First-principles data

LDA run on Al2B4N5P (space group R3, No. 146) finished: hole mass (harmonic mean over directions) = 1.178 m_e
r²SCAN run on Al3As2Sb (space group P3m1, No. 156) finished: hole mass (harmonic mean over directions) = 0.256 m_e
r2SCAN+D3(BJ) run on SnHf2S4Se2 (space group P-3m1, No. 164) finished: hole mass (harmonic mean over directions) = 0.559 m_e
r²SCAN run on LuLiSiCO6 (space group R3, No. 146) (remark: doubtful) finished: hole mass (harmonic mean over directions) = 3.403 m_e
PBEsol run on K2NaLiTe2 (space group P-4m2) (remark: doubtful) finished: hole mass (harmonic mean over directions) = 0.652 m_e
LDA+SOC run on RaLi4Sb2 (space group R-3m, No. 166) (remark: doubtful: the gap is so narrow that the bands may be inverted) finished: hole mass (harmonic mean over directions) = 0.270 m_e
r²SCAN run on Na3SbS2Se2 (space group Fmm2) finished: hole mass (harmonic mean over directions) = 0.830 m_e
PBEsol run on ZrTlCsF6 (space group P312, No. 149) (remark: doubtful) finished: hole mass (harmonic mean over directions) = 5.748 m_e
HSE06 run on GeB2ZrS3O3 (space group P1, No. 1) (remark: doubtful) finished: hole mass (harmonic mean over directions) = 2.016 m_e
HSE06 run on Cd2SiGePSbAs2 (space group P1) finished: hole mass (harmonic mean over directions) = 0.142 m_e, energy of mixing from Cd2Si2PSbAs2 and Cd2Ge2PSbAs2 in the C2 structure = -0.133 meV/atom
r²SCAN run on K2AsOF5 (space group I4mm, No. 107) (remark: doubtful) finished: hole mass (harmonic mean over directions) = 3.857 m_e
GAM run on AgCs5O2Te (space group P4/mmm, No. 123) (remark: doubtful) finished: hole mass (harmonic mean over directions) = 1.877 m_e
PBEsol run on Mg2Be2STe3 (space group P-4m2, No. 115) (remark: doubtful) finished: hole mass (harmonic mean over directions) = 0.542 m_e
PBEsol run on TiLa2PbO6 (space group R-3, No. 148) finished: hole mass (harmonic mean over directions) = 0.819 m_e, shear modulus (Hill average) = 41.84 GPa, Young's modulus (Hill average) = 110.5 GPa, elastic constant C11 = 216.9 GPa, elastic constant C12 = 108.6 GPa
r²SCAN run on TlRbSb2S4 (space group C2, No. 5) finished: hole mass (harmonic mean over directions) = 0.702 m_e
r²SCAN run on Ca6GeO8 (space group Fm-3m, No. 225) finished: hole mass (harmonic mean over directions) = 1.480 m_e